Computed values

PBEsol ΔSCF on r2SCAN+rVV10 geometries run on bare zinc-blende ZnS(110), Cl atom (bonded to 3 Zn of the surface) of reacted SiCl4 (split into Cl3Si (on S and Zn) and Cl (on Zn)), adsorbed at a surface density of 0.82 × 10¹⁴ per cm² (remark: its lab check passed, but had no case like this; other products may be lower) finished: Cl 2p3/2 core ionization energy (relative to the vacuum level of the surface with no adsorbate, calibrated using one experimental peak) = 204.65 eV
PBEsol ΔSCF on r2SCAN+rVV10 geometries run on clean InP(110) slab, Cl atom (in Cl3Ti; bonded to Ti; one of 3 alike) of the adsorbed product of the step TiCl4 → TiCl3* + Cl*, adsorbed at a surface density of 0.68 × 10¹⁴ per cm² (remark: its lab check passed, but had no case like this; the product may have lower forms) finished: Cl 2p3/2 core ionization energy (relative to the vacuum level of the surface with no adsorbate, calibrated using one experimental peak) = 204.36 eV
PBEsol ΔSCF on r2SCAN+rVV10 geometries run on fluorinated wurtzite ZnO(10-10), with 11.9 F per nm², Cl atom (in Cl4Ta; bonded to Ta, and to Zn of the surface; one of 2 alike) of reacted TaCl5 (split into Cl4Ta (on F, O and Zn) and Cl (on Zn)), coverage 0.75 per nm² (remark: its lab check passed, but had no case like this; the surface is metastable, as it has a lower form; other products may be lower) finished: Cl 2p3/2 core ionization energy (relative to the vacuum level of the surface with no adsorbate, calibrated using one experimental peak) = 205.93 eV
RPBE ΔSCF on r2SCAN+rVV10 geometries run on adsorbate-free Al (111) facet, Cl atom (in AlCl2; bonded to Al, and to Al of the surface) of the adsorbed product of the step AlCl3 → AlCl2* + Cl*, adsorbed at a surface density of 0.91 × 10¹⁴ per cm² (remark: its lab check passed, but had no case like this; the product may have lower forms) finished: EB(Cl 2p3/2) (EF = 0, calibrated to one experimental line) = 199.12 eV
HSE06 ΔSCF on r2SCAN+rVV10 geometries run on clean GaN(10-10) slab, Cl atom (in AlCl2; bonded to Al, and to Ga of the surface) of reacted AlCl3 (split into AlCl2 (on Ga and N) and Cl (on Ga)), adsorbed at a surface density of 1.01 × 10¹⁴ per cm² (remark: its lab check passed, but had no case like this; other products may be lower) finished: Cl 2p3/2 core ionization energy (relative to the vacuum level of the surface with no adsorbate, calibrated using one experimental peak) = 204.56 eV
r2SCAN ΔSCF on r2SCAN+rVV10 geometries run on bare Ge(100), with buckled dimers (p(2×2)), Cl atom (in Cl3Si; bonded to Si; one of 3 alike) of the adsorbed product of the step SiCl3* → SiCl2* + Cl* (earlier: Si2Cl6 dissociates at its bond to SiCl3; SiCl3 = trichlorosilyl), coverage 0.78 per nm² (remark: its lab check passed, but had no case like this; the product may have lower forms) finished: Cl 2p3/2 core ionization energy (relative to the vacuum level of the surface with no adsorbate, calibrated using one experimental peak) = 204.43 eV
PBEsol ΔSCF on r2SCAN+rVV10 geometries run on adsorbate-free Ru (0001) facet, Cl atom (in Cl3Si; bonded to Si, and to Ru of the surface; one of 2 alike) of the adsorbed product of the step SiCl4 → SiCl3* + Cl*, adsorbed at a surface density of 0.99 × 10¹⁴ per cm² (remark: its lab check passed, but had no case like this; the product may have lower forms) finished: EB(Cl 2p3/2) (EF = 0, calibrated to one experimental line) = 199.18 eV
r2SCAN ΔSCF on r2SCAN+rVV10 geometries run on bare Cu(111), Cl atom (in Cl3Mo; bonded to Mo, and to Cu of the surface; one of 2 alike) of the adsorbed product of the step MoCl4* → MoCl3* + Cl* (earlier: MoCl5 dissociates at its bond to Cl), coverage 1.14 per nm² (remark: its lab check passed, but had no case like this; the product may have lower forms) finished: EB(Cl 2p3/2) (EF = 0, calibrated to one experimental line) = 198.44 eV
PBEsol ΔSCF on r2SCAN+rVV10 geometries run on hydroxylated anatase TiO2(001), with 4.7 terminal OH per nm², Cl atom (bonded to 2 F, and to O of the surface) of intact adsorbed ClF3, coverage 0.78 per nm² (remark: its lab check passed, but had no case like this; the real surface's full reconstruction is left out; partly dissociated, with a bond stretched by over 18%; less sure, as electrons probably drifted into a level that the hole pulls down; functionals disagree widely) finished: Cl 2p3/2 core ionization energy (relative to the vacuum level of the surface with no adsorbate, calibrated using one experimental peak) = 208.56 eV
RPBE ΔSCF on r2SCAN+rVV10 geometries run on Si-terminated bare CoSi2(111) surface (outermost trilayer Si-Co-Si), Cl atom (bonded to Ga) of intact adsorbed GaCl3, adsorbed at a surface density of 0.91 × 10¹⁴ per cm² (remark: its lab check passed, but had no case like this; partly dissociated, with a bond stretched by over 18%; at best metastable, as a reacted form is lower) finished: EB(Cl 2p3/2) (EF = 0, calibrated to one experimental line) = 198.51 eV
PBEsol ΔSCF on r2SCAN+rVV10 geometries run on OH-terminated m-HfO2(001) (7.6 bridging OH nm⁻²), Cl atom (in Cl2Hf; bonded to Hf, and to Hf of the surface; accepting an H bond from O) of the adsorbed product of the step O-H* + O-HfCl3* → (O)2HfCl2* + HCl (earlier: HfCl4 binds at O-H and loses Cl as HCl), adsorbed at a surface density of 0.95 × 10¹⁴ per cm² (remark: its lab check passed, but had no case like this; the product may have lower forms) finished: Cl 2p3/2 core ionization energy (relative to the vacuum level of the surface with no adsorbate, calibrated using one experimental peak) = 204.06 eV
r2SCAN ΔSCF on r2SCAN+rVV10 geometries run on fluorinated β-Ga2O3(010) with 2.9 terminal and 8.7 bridging F per nm², Cl atom (in Cl3Hf; bonded to Hf, and to Ga of the surface) of reacted HfCl4 (split into Cl3Hf (on F and Ga) and Cl (on Ga)), adsorbed at a surface density of 0.73 × 10¹⁴ per cm² (remark: its lab check passed, but had no case like this; the surface is metastable, as it has a lower form; other products may be lower) finished: Cl 2p3/2 core ionization energy (relative to the vacuum level of the surface with no adsorbate, calibrated using one experimental peak) = 205.80 eV